Calculated properties

Within optB88-vdW//PBE0-D3(BJ), the gas-phase reaction CH2CHOH → CH2CO + H2 (remark: not checked against measurements) is found to have a heat of reaction, ΔH, at 298 K of 52.3 kJ/mol.